1. zincblende gallium phosphide, vacancy–N complex (V_Ga–N_P), charge -2, spin 1/2, about C1 symmetry, nucleus: P with 3 Ga at 2.33 to 2.37 Å, 3.44 Å from the atom with the most spin: DD-PBE0 on HSE06 geometries (remark: the isotropic part lacks core polarization) isotropic component of the phosphorus-31 hyperfine tensor 408 MHz, ³¹P anisotropic hyperfine coupling constant b (A∥ = a + 2b) 87.0 MHz
2. zincblende indium phosphide, Ge substituting for P, charge 0, spin 1/2, about C1 symmetry, nucleus: P with 4 In at 2.56 to 2.59 Å, 4.11 Å from the atom with the most spin: r2SCAN on HSE06 geometries (remark: sensitive to the k-mesh; the isotropic part lacks core polarization) isotropic component of the phosphorus-31 hyperfine tensor 49.2 MHz, ³¹P anisotropic hyperfine coupling constant b (A∥ = a + 2b) 25.0 MHz
3. 4H-silicon carbide (space group P6_3mc), Ti–P complex (Ti_Si–P_C), 4H polytype, charge 0, spin 1/2, on the quasi-cubic site of C and the quasi-cubic site of Si, about Cs symmetry, nucleus: P with 3 Si at 2.15 to 2.16 Å and 1 Ti at 2.36 Å, part of the defect, 2.36 Å from the atom with the most spin: PBEsol on HSE06 geometries (remark: not fully relaxed; the isotropic part lacks core polarization; in a test radical the isotropic part was over 25% off the all-electron value) isotropic component of the phosphorus-31 hyperfine tensor -46.1 MHz, ³¹P anisotropic hyperfine coupling constant b (A∥ = a + 2b) 0.19 MHz
4. zincblende SiGe (space group F-43m), P–P complex (P_Si–P_Ge), an ordered alloy, charge +1, spin 1/2, about C3v symmetry, nucleus: P with 3 Si at 2.30 Å, part of the defect, 2.68 Å from the atom with the most spin: r2SCAN on HSE06 geometries (remark: the isotropic part lacks core polarization) isotropic component of the phosphorus-31 hyperfine tensor 861 MHz, ³¹P anisotropic hyperfine coupling constant b (A∥ = a + 2b) 88.1 MHz
5. quartz-type germanium dioxide, Y–P complex (Y_Ge–P_Ge), charge +1, spin 1/2, about C1 symmetry, nucleus: P with 4 O at 1.49 to 1.56 Å, part of the defect, 3.65 Å from the atom with the most spin: PBEsol on HSE06 geometries (remark: a lower, rearranged state exists; the isotropic part lacks core polarization; in a test radical the isotropic part was over 25% off the all-electron value) isotropic component of the phosphorus-31 hyperfine tensor -0.76 MHz, ³¹P anisotropic hyperfine coupling constant b (A∥ = a + 2b) 0.51 MHz
6. hafnon (hafnium silicate), P–F complex (P_Si–F_O), charge -1, spin 1/2, about C1 symmetry, nucleus: P with 3 O at 1.66 to 1.78 Å and 1 Si at 2.45 Å, part of the defect and with the most spin: HSE06 (remark: this charge is never the stable one; the isotropic part lacks core polarization) isotropic component of the phosphorus-31 hyperfine tensor 1752 MHz, ³¹P anisotropic hyperfine coupling constant b (A∥ = a + 2b) 189 MHz
7. hexagonal gallium nitride, P–F complex (P_N–F_N), charge +1, spin 1/2, about C1 symmetry, nucleus: P with 4 Ga at 2.22 to 2.25 Å, part of the defect, 2.23 Å from the atom with the most spin: PBEsol on HSE06 geometries (remark: this charge is never the stable one; the isotropic part lacks core polarization; in a test radical the isotropic part was over 25% off the all-electron value) isotropic component of the phosphorus-31 hyperfine tensor 31.5 MHz, ³¹P anisotropic hyperfine coupling constant b (A∥ = a + 2b) 10.6 MHz